Computed values

r²SCAN+rVV10 shifted to the HSE06 gap run on VNaCs2Se4 (space group P2_1/m) finished: refractive index at long wavelengths = 2.28, electronic permittivity = 5.19, refractive index at 589 nm = 2.79, birefringence at long wavelengths = 0.041, birefringence at 589 nm = 0.324, onset of direct absorption at 1 per μm = 2.16 eV
DFT-r2SCAN run on lanthanum zinc titanate (space group R-3) finished: gap slope with pressure = -4.6 meV/GPa, computed gap slope with log volume = 0.78 eV, computed least direct gap slope with log volume = 0.98 eV, hydrostatic bulk modulus = 171 GPa
DFT-r2SCAN run on CaMg4Sn3 (space group P4/mmm) finished: mean interband ε2 from 800 to 2500 nm = 5.0
DFT-r2SCAN run on Zn5PtCa6 (space group Cmmm) finished: interband ε2 (3 eV) = 7.0, interband ε2 (5 eV) = 3.9
r²SCAN shifted to the HSE06 gap run on Y6Sr2BaO12 (space group P-6) finished: refractive index at long wavelengths = 1.92, electronic permittivity = 3.69, refractive index at 589 nm = 1.95, birefringence at long wavelengths = 0.017, birefringence at 589 nm = 0.017, Abbe number = 43
DFT-r2SCAN run on kesterite-type ZnAg2GeS4 finished: mean Bader basin volume (Ag) = 21.8 Å³, mean Bader basin volume (Zn) = 13.2 Å³, mean Bader basin volume (Ge) = 13.0 Å³, mean Bader basin volume (S) = 25.5 Å³
DFT-HSE06 run on MnCdI4 (space group C2/m) finished: computed band gap = 2.90 eV
r²SCAN+U run on RuNiSr4O8 (space group Cmmm) finished: mean Bader basin volume (Sr) = 16.2 Å³, mean Bader basin volume (Ni) = 7.3 Å³, mean Bader basin volume (Ru) = 9.4 Å³, mean Bader basin volume (O) = 13.3 Å³
r²SCAN+U run on InNiO3 (space group Pnma) finished: nearest neighbours (Ni–O) = 1.93 Å, nearest neighbours (In–O) = 2.13 Å
DFT-r2SCAN run on In9Pd4Sc11 (space group Cmmm) finished: mean Bader charge (Sc) = 1.45 e, mean Bader charge (Pd) = -1.65 e, mean Bader charge (In) = -1.04 e
DFT-r2SCAN run on V2SnPbO8 (space group C2/m) finished: electron mass (along b) = 1.5 m_e, electron mass (along a) = 3.1 m_e, electron mass (along c) = 32 m_e
DFT-r2SCAN run on Al4Sr3O9 (space group P-1) finished: elastic constant (C44) = 43.3 GPa, elastic constant (C55) = 38.8 GPa, elastic constant (C66) = 30.9 GPa, elastic constant (C14) = -2.4 GPa, elastic constant (C15) = -4.1 GPa, elastic constant (C16) = 10.1 GPa
r²SCAN+U run on FeP2O7 (space group P2_1) finished: mean electron mass = 3.50 electron masses
DFT-r2SCAN run on Mg3Ag2Zn4 (space group C2/m) finished: width of hyperbolic range = 0.00 eV, mean interband ε2 from 800 to 2500 nm = 52
DFT-r2SCAN run on Al2CaF8 (space group C2/c) finished: distance to the next valence band = 0.00 eV
DFT-r2SCAN run on YPd4Ge2 (space group P42/mnm) finished: volume = 17.0 Å³ per atom
r²SCAN+rVV10 run on lithium indium ditelluride (space group Pna2_1) finished: volume = 32.8 Å³ per atom
DFT-r2SCAN run on BaNd2MnS5 (space group I4/mcm) finished: electron density of states mass = 0.56 m_e, effective density of conduction states at 300 K = 1.1e+19 per cm³, distance to the next conduction band of its spin = 0.40 eV, hole mass = 2.5 m_e, hole density of states mass = 6.2 m_e, effective density of valence states at 300 K = 3.9e+20 per cm³
DFT-r2SCAN run on ReP2O7 (space group P-1) finished: net moment = 0.00 μB per atom
r²SCAN+rVV10 run on Sn2Te3 (space group P-1) finished: elastic constant (C45) = 0.3 GPa, elastic constant (C46) = 0.9 GPa, elastic constant (C56) = -3.5 GPa
DFT-r2SCAN run on CuRuZr3 (space group Cmcm) finished: mean Bader charge (Zr) = 1.04 e, mean Bader charge (Ru) = -1.98 e, mean Bader charge (Cu) = -0.97 e
r²SCAN+rVV10 run on UBa2Rb3S6 (space group C2/m) finished: nearest neighbours (U–S) = 2.66 Å, nearest neighbours (Ba–S) = 3.13 Å, nearest neighbours (Rb–S) = 3.27 Å
r²SCAN+rVV10 run on LaTh3Bi4 (space group Cmmm) finished: resistivity times mean free path along worst axis = 18.7 ×10⁻¹⁶ Ω m²
DFT-r2SCAN run on In3Ag4MgSr2 (space group P-4m2) finished: plasma frequency = 4.88 eV, rms Fermi velocity = 6.58 ×10⁵ m/s, resistivity times mean free path = 14.5 ×10⁻¹⁶ Ω m², lowest plasma frequency = 3.53 eV, highest plasma frequency = 5.42 eV, resistivity times mean free path along best axis = 11.7 ×10⁻¹⁶ Ω m²
r²SCAN+rVV10 run on C3H9BF3P (space group P2_1/m) finished: electron density of states mass = 1.9 m_e, effective density of conduction states at 300 K = 6.7e+19 per cm³, distance to the next conduction band = 0.11 eV, hole mass = 2.3 m_e, hole density of states mass = 6.3 m_e, effective density of valence states at 300 K = 4e+20 per cm³
r²SCAN+rVV10 run on Al2GeTe4 (space group I-4) finished: mean Bader basin volume (Al) = 8.7 Å³, mean Bader basin volume (Ge) = 25.6 Å³, mean Bader basin volume (Te) = 47.4 Å³
DFT-r2SCAN run on calcium orthosilicate (space group C2) finished: energy above hull = 83 meV/atom, cohesive energy = 6.13 eV/atom, density = 3.15 g/cm³ [observed: Ca2SiO4 (phase not stated): density 3.27 g/cm³]
DFT-r2SCAN run on In3CuIr2Mg3 (space group P-62m) finished: energy of formation = -0.25 eV per atom
DFT-r2SCAN run on Zn5Ni4 (space group I4/mmm) finished: nearest neighbours (Ni–Ni) = 2.49 Å, nearest neighbours (Ni–Zn) = 2.50 Å
DFT-r2SCAN run on SnAlNb14 (space group P4/mmm) finished: mean Bader charge (Nb) = 0.08 e, mean Bader charge (Al) = -0.22 e, mean Bader charge (Sn) = -0.92 e
r²SCAN+rVV10 run on C6H16Cl2GeP2 (space group C2/c) finished: distance to the next valence band = 0.00 eV
r²SCAN+SOC run on α-hafnium tungstate finished: r2SCAN gap with the coupling = 4.33 eV